{"compound": "monoclinic Ag3GeBr2F6", "space_group": "C2/m", "method": "HSE06", "max. abs. magnetic moment per Ag atom (within atomic spheres) [Bohr magnetons]": 0.36, "max. abs. magnetic moment per Br atom (within atomic spheres) [Bohr magnetons]": 0.15}